DFT results

## ordered In0.5Al0.5N (space group Pna21)
HSE results
HSE06 Fermi surface complexity factor for electrons: 1
smallest principal electron effective mass (HSE06): 0.23 m₀
maximum eigenvalue of the electron effective mass tensor at the HSE06 level: 0.26 m₀
minimum same-k energy spacing from the lowest conduction band to the next near the conduction band minimum in HSE06: 2.62 eV
assured electron complexity factor (HSE06): 1
assured electron density-of-states effective mass (HSE06): 0.23 m₀